First-principles data

- Sr$_{2}$Ag$_{3}$AuSn$_{4}$ in P$\bar{4}$m2, no. 115: r²SCAN formation enthalpy -0.4 eV/atom
- Mn$_{3}$SnBr$_{8}$ in R$\bar{3}$m, no. 166: r2SCAN+U+rVV10 n-type DOS effective mass 5.8 m₀, effective density of states at the conduction band edge at room temperature 3.5e+20 cm^-3, energy difference from the first conduction band to the next with the same spin 0.00 eV, hole eff. mass 2.0 m₀, m*$_{DOS}$,h 6.2 m₀, effective density of states at the valence band edge at room temperature 3.9e+20 cm^-3